{"formula": "Ag2BaS2", "sg": "I4/mmm", "xc": "HSE06", "calculated E_g^dir [eV]": 2.07}
{"formula": "ordered K0.5Na0.5Ta0.5Nb0.5O3", "sg": "R-3", "xc": "HSE06", "calculated E_g^dir [eV]": 5.87}
{"formula": "Ba2YAlSe5", "sg": "P-1", "xc": "r2SCAN+rVV10", "calculated E_g^dir [eV]": 2.33}
{"formula": "NaSO2", "sg": "P2/c", "xc": "HSE06", "calculated E_g^dir [eV]": 3.46}
{"formula": "cubic scandium fluoride", "xc": "HSE06", "calculated E_g^dir [eV]": 9.34}
{"formula": "Rb2GeBr6", "sg": "Fm-3m", "xc": "HSEsol", "calculated E_g^dir [eV]": 1.79, "ρ [g cm⁻³]": 4.21}
{"formula": "ZnH2P2O5", "sg": "I4_1", "xc": "PBE", "calculated E_g^dir [eV]": 5.65}
{"formula": "lanthanum tantalate", "sg": "C2/c", "xc": "HSE06", "calculated E_g^dir [eV]": 4.38, "ρ [g cm⁻³]": 7.60, "formation energy ΔE_cp relative to the most competing phases [meV per atom]": 129}
{"formula": "PtAl2I8", "sg": "C2/m", "xc": "HSE06", "calculated E_g^dir [eV]": 2.75}
{"formula": "TiCl2F", "sg": "P4_2/mmc", "xc": "HSE06+D3", "calculated E_g^dir [eV]": 2.86, "ρ [g cm⁻³]": 2.86}
{"formula": "Tl3TaSe4", "sg": "I-43m", "xc": "HSE06", "calculated E_g^dir [eV]": 2.78}
{"formula": "CsBaSb", "sg": "Pnma", "xc": "r2SCAN", "calculated E_g^dir [eV]": 1.66}
{"formula": "Sr4ZnTiOs2O12", "sg": "P-1", "xc": "r2SCAN+U", "calculated E_g^dir [eV]": 0.93}
{"formula": "brannerite-type cadmium metavanadate", "sg": "C2/m", "xc": "HSE06", "calculated E_g^dir [eV]": 3.75}
{"formula": "AuSiP", "sg": "R3m", "xc": "HSE06", "calculated E_g^dir [eV]": 1.58}
{"formula": "half-Heusler LuPtSb", "sg": "F-43m", "xc": "HSE06", "calculated E_g^dir [eV]": 0.42, "ρ [g cm⁻³]": 11.93}
{"formula": "CONBr", "sg": "Cmc2_1", "xc": "HSE06+D3", "calculated E_g^dir [eV]": 4.29, "ρ [g cm⁻³]": 2.62}
{"formula": "Cs2AuCl", "sg": "P4/mmm", "xc": "HSE06", "calculated E_g^dir [eV]": 1.89}
{"formula": "PbReO4Cl", "sg": "Pmn2_1", "xc": "HSE06", "calculated E_g^dir [eV]": 4.70}
{"formula": "Li4BeO2(O2)", "sg": "Cmcm", "xc": "HSE06", "calculated E_g^dir [eV]": 5.53, "ρ [g cm⁻³]": 2.27, "formation energy ΔE_cp relative to the most competing phases [meV per atom]": 173}
{"formula": "Cs3TaS4", "sg": "P2_13", "xc": "HSE06", "calculated E_g^dir [eV]": 4.02, "ρ [g cm⁻³]": 3.87, "formation energy ΔE_cp relative to the most competing phases [meV per atom]": 24}
{"formula": "Lu3YTe6", "sg": "C2/m", "xc": "HSE06", "calculated E_g^dir [eV]": 1.90}
{"formula": "Fr2KYCl6", "sg": "P-3m1", "xc": "r2SCAN0", "calculated E_g^dir [eV]": 7.21, "ρ [g cm⁻³]": 3.35, "formation energy ΔE_cp relative to the most competing phases [meV per atom]": 39}
{"formula": "Li8Sb2O9", "sg": "P-1", "xc": "HSE06", "calculated E_g^dir [eV]": 4.99}